DFT results

I⁻ formation from gaseous NI3 by electron-induced ion-pair dissociation, leaving NI2⁺
functional: r2SCAN-D4//ωB97X-D3(BJ)
remark: not checked against measurements; a ground state's spin is unsure
thermochemical threshold energy at 0 K: 6.53 eV

the gas-phase dissociative ionization e⁻ + Ru(acac)2(CO)2 → Ru(acac)(CO)2 + acac⁺ (rearranged) + 2 e⁻, acac: acetylacetonato
functional: ωB97M-V//ωB97X-D3(BJ)
remark: not checked against measurements
thermochemical threshold energy at 0 K: 11.48 eV

the gas-phase dissociative electron attachment e⁻ + Ta(NtBu)F2 → Ta(NtBu)F⁻ + F
functional: PBE0-D3(BJ)//ωB97X-D3(BJ)
remark: not checked against measurements
thermochemical threshold energy at 0 K: 5.34 eV

reaction Sr(OH)2(g) + e⁻ → Sr(OH)⁺(g) + OH(g) + 2e⁻
functional: B2GP-PLYP-D3(BJ)//ωB97X-D3(BJ)
remark: not checked against measurements
thermochemical threshold energy at 0 K: 9.52 eV